DFT results

compound, space group, system, functional, heat of solution of Sn [eV], heat of solution of Sn at saturation [eV], change of volume by one atom of Sn [Å³]
Co7Ni, Fm-3m, Sn as a dilute alloying solute, r²SCAN, 1.02, 1.43, 8.6
C3Mo2V2, C2/m, Sn as a dilute alloying solute, r²SCAN, 3.54, 3.54, 4.3